First-principles data

PBEsol gives MnFePt₂Ni₄ in Pmm2, #25 (+0.8% biaxial strain in the (001) plane) a d_max from Ni to its first coordination shell of 2.662 Å and a strain perpendicular to the (001) plane of -0.932 %.
PBEsol predicts that Ni₅Cu₂Au₂ in Immm, #71 (+2% biaxial strain in the (001) plane) has a d_max from Ni to its first coordination shell of 2.678 Å and a strain perpendicular to the (001) plane of -1.630 %.
PBEsol predicts that MnCoPd₂Ni₂ in P2/m, #10 (-1.5% uniaxial strain along [010]) has a d_max from Ni to its first coordination shell of 2.885 Å and a ⟨ε_⊥⟩ of 0.479 %.
PBEsol predicts that Sc₂MnNi₃ in Cmmm, #65 (+1.6% uniaxial strain along [001]) has a d_max from Ni to its first coordination shell of 3.239 Å and a ⟨ε_⊥⟩ of -0.694 %.
PBEsol predicts that Co₄FePtNi₁₂ in P-1, #2 (+1% uniaxial strain along [100]) has a d_max from Ni to its first coordination shell of 2.556 Å and a ⟨ε_⊥⟩ of -0.277 %.
PBEsol gives Co₄NiPt₄Cu in Cm, #8 (at 4.5 GPa) a d_max from Ni to its first coordination shell of 2.756 Å and a volume change of -1.778 %.